DFT results

| crystal | space group | case | experiment | functional | remark | result |
|---|---|---|---|---|---|---|
| Ru₂RhCoAl₄ | R3m | Fe substituting for Ru (8-fold site), on 1 of 8 sublattice sites | - | DFT (r2SCAN) | doubtful | a-axis length 4.172 Å; lattice parameter c 20.36 Å; ⟨d_NN⟩ (dopant site, 8-fold coordination) 2.609 Å; relative change in volume per atom -0.019 % |
| Ta2O5 | Cmmm | F substituting for O (site 2 of 3), 5% F | - | DFT (PBEsol) | - | a-axis length 3.845 Å; b lattice parameter 12.98 Å; lattice parameter c 3.885 Å; ⟨d_NN⟩ (dopant site, 2-fold coordination) 2.028 Å; relative change in volume per atom 0.367 % |
| pyrite-type SiN₂ | - | As substituting for Si, on 1 of 8 sublattice sites | - | DFT (r2SCAN) | - | a-axis length 4.500 Å; ⟨d_NN⟩ (dopant site, 6-fold coordination) 2.044 Å; relative change in volume per atom 4.058 % |
| TiSnPt₂S₈ | P2/m | Nb substituting for Pt (site 1 of 2), on 1 of 4 sublattice sites | - | r2SCAN+rVV10 | - | a-axis length 6.173 Å; b lattice parameter 3.507 Å; lattice parameter c 11.32 Å; ⟨d_NN⟩ (dopant site, 6-fold coordination) 2.504 Å; relative change in volume per atom 2.088 % |
| Y3Sc4N7 | Imm2 | C substituting for N (site 3 of 7), 1 in 14 | - | DFT (r2SCAN) | - | a-axis length 3.311 Å; b lattice parameter 4.717 Å; lattice parameter c 23.19 Å; ⟨d_NN⟩ (dopant site, 6-fold coordination) 2.329 Å; relative change in volume per atom 0.871 % |
| NbW₂SnS₈ | P3m1 | - | - | r2SCAN+rVV10 | - | a-axis length 3.310 Å; lattice parameter c 24.64 Å |
| Ag₃PSe₄ | Pmn2₁ | Au substituting for Ag (site 2 of 2), on 1 of 12 sublattice sites | - | DFT (r2SCAN) | - | a-axis length 8.005 Å; b lattice parameter 7.274 Å; lattice parameter c 6.767 Å; ⟨d_NN⟩ (dopant site, 6-fold coordination) 2.904 Å; relative change in volume per atom 1.025 % |
| CaNi₂Cu₄ | I4/mmm | Al substituting for Ni, on 1 of 8 sublattice sites | - | DFT (r2SCAN) | - | a-axis length 6.260 Å; lattice parameter c 4.805 Å; ⟨d_NN⟩ (dopant site, 10-fold coordination) 2.564 Å; relative change in volume per atom 1.301 % |
| Ba₄Bi₂O | P2₁/m | - | - | DFT (r2SCAN) | - | a-axis length 7.427 Å; b lattice parameter 7.738 Å; lattice parameter c 10.46 Å |
| W₂B | I4/mcm | Cr substituting for W, on 1 of 16 sublattice sites | - | DFT (r2SCAN) | - | a-axis length 5.543 Å; lattice parameter c 4.726 Å; ⟨d_NN⟩ (dopant site, 15-fold coordination) 2.719 Å; relative change in volume per atom -1.342 % |
| β-Ta₂N | - | Ge substituting for Ta, doped with 16.7% germanium | - | DFT (r2SCAN) | - | a-axis length 5.376 Å; lattice parameter c 4.867 Å; ⟨d_NN⟩ (dopant site, 3-fold coordination) 2.485 Å; relative change in volume per atom 1.992 % |
| Pb₄Cd₂Se₃Te₃ | Cm | Ga substituting for Pb (site 2 of 4), on 1 of 12 sublattice sites | - | DFT (r2SCAN) | - | a-axis length 14.49 Å; b lattice parameter 4.384 Å; lattice parameter c 12.42 Å; ⟨d_NN⟩ (dopant site, 6-fold coordination) 2.995 Å; relative change in volume per atom -0.444 % |
| rock-salt SrO | Fm3̄m | Hf substituting for Sr, on 1 of 16 sublattice sites | - | DFT (r2SCAN) | - | a-axis length 5.115 Å; ⟨d_NN⟩ (dopant site, 6-fold coordination) 2.169 Å; relative change in volume per atom -3.142 % |
| Si2Se | - | S substituting for Se in a sheet, 1 in 16 | - | hybrid DFT (HSE06) | - | a-axis length 3.590 Å; b lattice parameter 3.921 Å; vertical distance between the top and bottom atoms 7.003 Å; ⟨d_NN⟩ (dopant site, 2-fold coordination) 2.177 Å; relative change in area per atom -0.274 % |
| Cd₃Zn₂S₃Te₂ | Cm | - | - | DFT (r2SCAN) | - | a-axis length 7.296 Å; b lattice parameter 4.211 Å; lattice parameter c 17.49 Å |
| SnGe7 | Imm2 | - | - | DFT (r2SCAN) | - | a-axis length 4.086 Å; b lattice parameter 26.85 Å; lattice parameter c 7.082 Å |
| CaV4O8 | P1 | - | - | DFT (r2SCAN) | - | a-axis length 3.039 Å; b lattice parameter 6.639 Å; lattice parameter c 7.221 Å |
| Mn2FePdNi2 | P4mm | - | - | DFT (r2SCAN) | - | a-axis length 2.787 Å; lattice parameter c 9.933 Å; density ρ 8.381 g/cc; average nearest-neighbor distance ⟨d_NN⟩ 2.539 Å; Ni–neighbour distance averaged over the 12 closest atoms 2.607 Å |
| ZrWMoS₆ | - | two-dimensional crystal | - | DFT (r2SCAN) | - | a-axis length 3.304 Å; b lattice parameter 17.29 Å; vertical distance between the top and bottom atoms 3.194 Å |
| hexagonal La₂O₃ | P3̄m1 | Ge substituting for O (6-fold site), on 1 of 18 sublattice sites | - | DFT (r2SCAN) | - | a-axis length 3.971 Å; lattice parameter c 6.297 Å; ⟨d_NN⟩ (dopant site, 6-fold coordination) 2.976 Å; relative change in volume per atom 5.004 % |
| stannite Cu2ZnGeS4 | I-42m | Sn substituting for Zn, 1 in 4 | - | DFT (r2SCAN) | - | a-axis length 5.365 Å; lattice parameter c 10.58 Å; ⟨d_NN⟩ (dopant site, 4-fold coordination) 2.708 Å; relative change in volume per atom 2.770 % |
| CoAg₂Cu | R3m | - | - | DFT (r2SCAN) | - | a-axis length 2.727 Å; lattice parameter c 26.94 Å; density ρ 9.713 g/cc; average nearest-neighbor distance ⟨d_NN⟩ 2.623 Å; separation of the closest pair of atoms 2.520 Å |
| BaPd₆Si₄ | P6̄m2 | Ga substituting for Si (8-fold site), on 1 of 12 sublattice sites | - | DFT (r2SCAN) | - | a-axis length 7.121 Å; lattice parameter c 4.087 Å; ⟨d_NN⟩ (dopant site, 8-fold coordination) 2.655 Å; relative change in volume per atom 0.463 % |
| Pd3Pb | R-3m | - | Pd3Pb (zvyagintsevite, Pm-3m): density 13.32 g/cm³ | DFT (r2SCAN) | - | a-axis length 5.766 Å; lattice parameter c 7.065 Å; density ρ 12.89 g/cc; average nearest-neighbor distance ⟨d_NN⟩ 2.883 Å; Pb–neighbour distance averaged over the 12 closest atoms 2.883 Å |
| ScCo₄Sb₂ | P4₂/mnm | Lu substituting for Sc, on 1 of 4 sublattice sites | - | DFT (r2SCAN) | - | a-axis length 7.346 Å; lattice parameter c 4.094 Å; ⟨d_NN⟩ (dopant site, 18-fold coordination) 3.251 Å; relative change in volume per atom 0.873 % |
| chalcopyrite ZnSiAs2 | I-42d | Ti substituting for Si, 25% Ti | - | hybrid DFT (HSE06) | - | a-axis length 5.642 Å; lattice parameter c 11.10 Å; ⟨d_NN⟩ (dopant site, 4-fold coordination) 2.450 Å; relative change in volume per atom 2.280 % |
| AgCu3Al6 | P3m1 | Hg substituting for Al (site 2 of 6), 1 in 18 | - | DFT (r2SCAN) | - | a-axis length 4.185 Å; lattice parameter c 10.23 Å; ⟨d_NN⟩ (dopant site, 8-fold coordination) 2.789 Å; relative change in volume per atom 1.325 % |
| Co₂Pt₄CuAl | Cm | - | - | DFT (r2SCAN) | - | a-axis length 16.93 Å; b lattice parameter 2.761 Å; lattice parameter c 4.748 Å; density ρ 14.85 g/cc; average nearest-neighbor distance ⟨d_NN⟩ 2.599 Å; interaxial angle β in the conventional cell 94.82 ° |
| UWB4 | Cmmm | Sr substituting for U, 1 in 4 | - | DFT (PBEsol) | - | a-axis length 7.349 Å; b lattice parameter 9.400 Å; lattice parameter c 3.625 Å; ⟨d_NN⟩ (dopant site, 18-fold coordination) 2.841 Å; relative change in volume per atom 1.881 % |
| Ru₆RhAl₇ | P4/mmm | - | - | DFT (r2SCAN) | - | a-axis length 2.980 Å; lattice parameter c 20.89 Å |
| Y₆SbP₂Se₃ | P1̄ | Cl substituting for P, on 1 of 6 sublattice sites | - | DFT (r2SCAN) | - | a-axis length 4.102 Å; b lattice parameter 8.257 Å; lattice parameter c 9.223 Å; ⟨d_NN⟩ (dopant site, 6-fold coordination) 3.031 Å; relative change in volume per atom 0.154 % |
| Au2Ag12In5 | C2/m | - | - | DFT (PBEsol) | - | a-axis length 13.06 Å; b lattice parameter 7.708 Å; lattice parameter c 6.989 Å; density ρ 10.68 g/cc; average nearest-neighbor distance ⟨d_NN⟩ 2.807 Å; interaxial angle β in the conventional cell 90.59 ° |